Computed values

According to r2SCAN+rVV10, the ligand transfer F* + Sn(acac)2 → acac* + SnF(acac), which hands acac to a top Hf atom (originally bonded to 6 F) on HfF4 surface with (100) orientation (cell area 1.52 nm²) (remark: not checked against measurements) has an adsorption energy before reaction (negative if bound) of -2.01 eV, a reaction energy (from the separated reactants to the separated products) of -1.37 eV, a reaction energy (from the separated reactants to the adsorbed products, before desorption) of -1.65 eV, a desorption energy of the gaseous product of 0.28 eV and a reaction energy (from the separated reactants to the separated products, in the surface's lowest form found) of -1.48 eV. According to rev-vdW-DF2//r2SCAN+rVV10, the reaction CCTBA → CO* + C11H10Co2O5* (dissociative adsorption) on bare Mo(110) (1.12 nm² cell) (remark: not checked against measurements) has an adsorption energy before reaction (negative if bound) of -5.41 eV, a reaction energy (from the separated reactants to the product) of -5.10 eV and a reaction energy (from the separated reactants to the product, at the best site found) of -7.22 eV. According to rev-vdW-DF2//r2SCAN+rVV10, the etch step (*Ge)GeF3 + H2O(g) → *GeH + GeF3(OH)(g) (H2O breaking the last Ge-Ge back bond; once the site has reacted with 2 HF) on H-terminated Ge(111) (one H per surface Ge atom) (in-plane cell area of 1.25 nm²) (remark: not checked against measurements) has an adsorption energy before reaction (negative if bound) of -0.30 eV. According to rev-vdW-DF2//r2SCAN+rVV10, the reaction O-H* + HfCp(NMe2)3 → O-Hf(C5H5)(NMe2)2* + HNMe2 (first ligand exchange) on non-crystalline InGaZnO4 bearing 6.9 surface OH groups per nm² (simulation cell of area 1.16 nm²) (remark: not checked against measurements; one patch of a glass that a learned potential made) has an adsorption energy before reaction (negative if bound) of -2.23 eV, a reaction energy (from the separated reactants to the separated products) of -1.44 eV, a reaction energy (from the separated reactants to the separated products, at the best site found) of -2.25 eV, a reaction energy (from the separated reactants to the adsorbed products, before desorption) of -1.96 eV and a desorption energy of the gaseous product of 0.53 eV. At the rev-vdW-DF2//r2SCAN+rVV10 level, the ligand transfer F* + SiHCl(CH3)2 → Cl* + SiHF(CH3)2, which hands Cl to a top In atom (originally bonded to 3 O and 3 F) on fluorinated bixbyite In2O3(111), F areal density 3.4 × 10¹⁴ cm⁻² (cell area 1.78 nm²) (remark: not checked against measurements; the reagent may bind far more strongly at the surface's O) shows an adsorption energy before reaction (negative if bound) of -0.37 eV. At the RPBE//r2SCAN+rVV10 level, the etch step *GaBr + HBr(g) → *GaBr-Br + H (on 1 As), where Br is shared with Ga (HBr splitting its H-Br bond; once the site has reacted with 1 HBr) on bare In0.5Ga0.5As(110) (1.46 nm² cell) (remark: not checked against measurements; the alloy is an ordered stand-in) shows an adsorption energy before reaction (negative if bound) of -0.14 eV and a reaction energy (from the separated reactants to the product) of -0.29 eV. According to HSE06-D3(BJ)//r2SCAN+rVV10, the reaction GaCl3(g) → GaCl2* + Cl* (dissociative adsorption; GaCl2 goes to the As atom and Cl to the Al atom) at two bonded surface atoms (bare Al and bare As) on clean (110) AlAs (simulation cell of area 1.36 nm²) (remark: not checked against measurements) has an adsorption energy before reaction (negative if bound) of -2.94 eV. According to r2SCAN+rVV10, the etch step (*Si)3CH + F(g) → (*Si)3C• + HF(g) (F• taking H) on 4H-SiC(000-1) fully terminated with H, one per surface C atom (cell area 0.98 nm²) (remark: not checked against measurements; on the hexagonally stacked one of this polytype's two terraces; the gas has taken charge in one state, which semilocal DFT tends to put too low) has an adsorption energy before reaction (negative if bound) of -1.55 eV. According to HSE06-D3(BJ)//r2SCAN+rVV10, the reaction H2S(g) → SH* + H* (dissociative adsorption) at two atoms of one trimer (bare As and bare As) on bare (111)B face of GaAs reconstructed with 2×2 periodicity (surface supercell of 1.66 nm²) (remark: not checked against measurements) has an adsorption energy before reaction (negative if bound) of -0.33 eV. At the rev-vdW-DF2//r2SCAN+rVV10 level, the etch step Br2(g) → Br (on 1 Al) + Br (on 1 O), with the surface's O-Al formed (Br2 breaking its Br-Br bond) on bare (0001)-oriented α-Al2O3 surface (in-plane cell area of 1.37 nm²) (remark: not checked against measurements) shows an adsorption energy before reaction (negative if bound) of -0.77 eV and a reaction energy (from the separated reactants to the product) of -0.48 eV. According to RPBE//r2SCAN+rVV10, the reaction O-SiHMe(OEt)* + O3 → O-SiH(OEt)(OOOMe)* (oxidant's insertion; following O-H* + SiHMe(OEt)2 → O-SiHMe(OEt)* + EtOH; the grafted Si is bonded to one O of the surface) on α-cristobalite SiO2(101) with 4.9 single Si-OH groups per nm² (surface supercell of 1.63 nm²) (remark: not checked against measurements) has an adsorption energy before reaction (negative if bound) of 0.22 eV, a reaction energy (from the separated reactants to the product) of -2.04 eV and a reaction energy (from the separated reactants to the product, at the best site found) of -1.99 eV. According to r2SCAN+rVV10, the reaction CoCp2 → Co(C5H5)* + C5H5* (dissociative adsorption) on TiN(100) surface, no adsorbates or surface termination groups (surface supercell of 1.16 nm²) (remark: not checked against measurements; its electronic state is in doubt) has an adsorption energy before reaction (negative if bound) of -0.98 eV. At the r2SCAN+rVV10 level, the etch step (*N)SiF3 + Cl2(g) → *NCl + SiClF3(g) (Cl2 breaking the last Si-N back bond; once the site has reacted with 2 HF; the site also has a dative bond) on β-Si3N4(0001) with 6.0 NH2 and 6.0 NH per nm² (1.50 nm² cell) (remark: not checked against measurements; the reference surface relaxed to a lower form) shows an adsorption energy before reaction (negative if bound) of -0.39 eV. According to rev-vdW-DF2//r2SCAN+rVV10, the etch step (*Si)SiBr3 + HBr(g) → *SiH + SiBr4(g) (HBr breaking the last Si-Si back bond; once the site has reacted with 2 HBr) on H-terminated Si(111) (one H per surface Si atom) (in-plane cell area of 1.15 nm²) (remark: not checked against measurements) has an adsorption energy before reaction (negative if bound) of -0.23 eV. At the r2SCAN+rVV10 level, the reaction O-ZrCl3* + H2O → O-ZrCl2(OH)* + HCl (co-reactant's ligand exchange; following O-H* + ZrCl4 → O-ZrCl3* + HCl; the grafted Zr is bonded to one O and one OH of the surface) on non-crystalline HfO2 bearing 6.7 surface OH groups per nm² (simulation cell of area 1.19 nm²) (remark: not checked against measurements; includes a rearrangement of the surface; one patch of a glass that a learned potential made) shows an adsorption energy before reaction (negative if bound) of -1.09 eV. At the r2SCAN+rVV10 level, the reaction GeH4(g) → GeH3* + H* (dissociative adsorption; GeH3 goes to the N atom and H to the In atom) at two bonded surface atoms (bare In and bare N) on clean InN(11-20) (1.40 nm² cell) (remark: not checked against measurements) shows an adsorption energy before reaction (negative if bound) of -0.52 eV and a reaction energy (from the separated reactants to the product) of -1.58 eV. According to RPBE//r2SCAN+rVV10, the etch step *AlBr + HBr(g) → *AlBr-Br + H (on 1 N), where Br is shared with Al (HBr splitting its H-Br bond; once the site has reacted with 1 HBr) on bare AlN(10-10) (0.93 nm² cell) (remark: not checked against measurements) has an adsorption energy before reaction (negative if bound) of -0.37 eV. At the HSE06-D3(BJ)//r2SCAN+rVV10 level, the reaction O-SnBr3* + H2O → O-SnBr2(OH)* + HBr (co-reactant's ligand exchange; following O-H* + SnBr4 → O-SnBr3* + HBr; the grafted Sn is bonded to one O and one OH of the surface) on hydroxylated rutile-SnO2(110) carrying 4.7 terminal OH nm⁻² and 4.7 bridging OH nm⁻² (surface supercell of 1.29 nm²) (remark: not checked against measurements; sensitive to the slab's thickness) shows an adsorption energy before reaction (negative if bound) of -0.67 eV, a reaction energy (from the separated reactants to the separated products) of 0.61 eV, a reaction energy (from the separated reactants to the adsorbed products, before desorption) of 0.27 eV and a desorption energy of the gaseous product of 0.34 eV. At the r2SCAN+rVV10 level, the etch step *TiF + HF(g) → *TiF-F + H (on 1 O) (HF splitting its H-F bond) on fluorinated rutile TiO2(110) surface with 5.2 terminal and 5.2 bridging F atoms per nm² (cell area 1.15 nm²) (remark: not checked against measurements; sensitive to the slab's thickness; the surface is metastable, as it has a lower form) shows an adsorption energy before reaction (negative if bound) of -0.30 eV and a reaction energy (from the separated reactants to the product) of 0.62 eV. At the RPBE//r2SCAN+rVV10 level, the etch step CH3F(g) → CH3 (on 1 P) + F (on 1 In) (CH3F breaking its C-F bond) on InP(110) at zero adsorbate coverage (cell area 1.47 nm²) (remark: not checked against measurements) shows an adsorption energy before reaction (negative if bound) of 0.00 eV and a reaction energy (from the separated reactants to the product) of -1.05 eV. At the rev-vdW-DF2//r2SCAN+rVV10 level, the etch step (*Ge)(*Si)(*SiH)GeH + HCl(g) → (*Si)(*SiH)GeHCl + *GeH (HCl breaking the Ge-Ge back bond) on Si0.5Ge0.5(100)-(2×1), with one H on each dimer atom (at the Ge that starts bonded to H at 1.54, Si at 2.40, Si at 2.46 and Ge at 2.44 Å, whose 2.44 Å bond breaks, 1.22 nm² cell) (remark: not checked against measurements; one random arrangement of the alloy) shows an adsorption energy before reaction (negative if bound) of -0.21 eV and a reaction energy (from the separated reactants to the product) of 0.26 eV. At the r2SCAN+rVV10 level, the etch step SF4(g) → F (on 1 Mg) + SF3 (on 2 Mg and 1 O), with the surface's Mg-O parted (SF4 breaking its S-F bond) on uncovered MgO (100) crystal face (in-plane cell area of 1.41 nm²) (remark: not checked against measurements; the adsorbed state is a chemically bound adduct; the path starts from an adduct) shows an adsorption energy before reaction (negative if bound) of -1.48 eV. According to ωB97M-V//r2SCAN+rVV10, the reaction Si3H8(g) + H* → Si2H5* + SiH4(g) (exchange with a surface group; the molecule's Si atom gives one of its own H atoms to the leaving group, and takes the surface's) at a surface Sn atom next to Ge on hydrogen-passivated germanium (001) surface with 2×1 periodicity (surface supercell of 2.56 nm²) (remark: not checked against measurements) has an adsorption energy before reaction (negative if bound) of -0.61 eV, a reaction energy (from the separated reactants to the separated products) of -0.61 eV, a reaction energy (from the separated reactants to the adsorbed products, before desorption) of -0.88 eV and a desorption energy of the gaseous product of 0.26 eV. At the r2SCAN+rVV10 level, the etch step CH2F2(g) → CH2F (on 1 O and 1 Y) + F (on 3 Y) (CH2F2 breaking its C-F bond) on bare bixbyite Y2O3(111) slab (in-plane cell area of 1.94 nm²) (remark: not checked against measurements) shows an adsorption energy before reaction (negative if bound) of -0.90 eV and a reaction energy (from the separated reactants to the product) of -3.39 eV. At the HSE06-D3(BJ)//r2SCAN+rVV10 level, the reaction N2H4(g) + CH3* → N2H3* + CH4(g) (exchange with a surface group; the molecule's H atom bonds to the surface group's C atom, and the rest of the molecule stays on the surface) at a surface Ga atom on otherwise clean (10-10)-oriented GaN surface (N-H at a neighbouring site, 1.32 nm² periodic surface cell) (remark: not checked against measurements) shows an adsorption energy before reaction (negative if bound) of -2.11 eV, a reaction energy (from the separated reactants to the separated products) of -0.56 eV, a reaction energy (from the separated reactants to the adsorbed products, before desorption) of -0.86 eV and a desorption energy of the gaseous product of 0.30 eV. According to r2SCAN+rVV10, the reaction PH2C(CH3)3(g) → PHC(CH3)3* + H* (dissociative adsorption; PHC(CH3)3 goes to the In atom and H to the As atom) at two bonded surface atoms (bare In and bare As) on clean InAs (110) facet (surface supercell of 1.57 nm²) (remark: not checked against measurements) has an adsorption energy before reaction (negative if bound) of -1.10 eV and a reaction energy (from the separated reactants to the product) of -0.54 eV. At the RPBE//r2SCAN+rVV10 level, the reaction AsH3(g) → AsH2* + H* (dissociative adsorption; AsH2 goes to the In atom and H to the As atom) at two bonded surface atoms (bare In and bare As) on clean GaAs(110) (1.35 nm² cell) (remark: not checked against measurements) shows an adsorption energy before reaction (negative if bound) of -0.06 eV and a reaction energy (from the separated reactants to the product) of -0.14 eV. According to ωB97M-V//r2SCAN+rVV10, the ligand transfer F* + AlCl(CH3)2 → Cl* + AlF(CH3)2, which hands Cl to the added Zr atom (originally bonded to 6 F; already with 1 Cl in place of as many F) on β-ZrF4(100) + 1 ZrF4 unit (cell area 1.54 nm²) (remark: not checked against measurements) has an adsorption energy before reaction (negative if bound) of -1.58 eV, a reaction energy (from the separated reactants to the separated products) of 0.30 eV, a reaction energy (from the separated reactants to the adsorbed products, before desorption) of -1.38 eV, a desorption energy of the gaseous product of 1.68 eV and a reaction energy (from the separated reactants to the separated products, in the surface's lowest form found) of 0.09 eV. According to RPBE//r2SCAN+rVV10, the reaction O-AlEt2* + H2O → O-AlEt(OH)* + C2H6 (co-reactant's ligand exchange; following O-H* + AlEt3 → O-AlEt2* + C2H6; the grafted Al is bonded to two O of the surface) on hydroxylated monoclinic ZrO2 (-111) with a bridging OH density of 4.5 nm⁻² (simulation cell of area 1.33 nm²) (remark: not checked against measurements) has an adsorption energy before reaction (negative if bound) of -0.62 eV and a reaction energy (from the separated reactants to the separated products, at the best site found) of -2.34 eV. According to r2SCAN+rVV10, the reaction H2 → H* + H* (dissociative adsorption) on RuO2(110) surface, no adsorbates or surface termination groups (surface supercell of 1.18 nm²) (remark: not checked against measurements; r2SCAN+rVV10's magnetism here may be an artefact) has an adsorption energy before reaction (negative if bound) of -0.50 eV, a reaction energy (from the separated reactants to the product) of -1.10 eV and a reaction energy (from the separated reactants to the product, at the best site found) of -2.30 eV.